low-density amorphous structure of InGaZnO4 at 5.24 grams per cubic centimetre, O atom (bonded to 1 In, 1 Ga and 1 Zn; 2.77 Å from the defect) at an O vacancy holding two H (charge +2; as one H on metal and a hydroxyl; the missing O was bonded to 2 Ga and 2 Zn; nearest metals Ga at 1.8 Å, Ga at 1.9 Å, Zn at 2.6 Å, Zn at 3.4 Å and Zn at 3.6 Å) by LAK on r2SCAN geometries (remark: such values missed their lab check; a learned potential made the glass; includes a lasting rearrangement of the glass) → NQCC C_Q for ¹⁷O 5.01 MHz